DFT results

When Cu_W at the (211) twin boundary in C11b WSi₂ (one solute per 0.85 nm² of boundary area) is calculated with DFT-PBEsol (remark: not checked against measurements), the segregation energy at the most stable site, relative to a substitutional site in bulk WSi₂ (negative = favorable segregation) is -0.94 eV.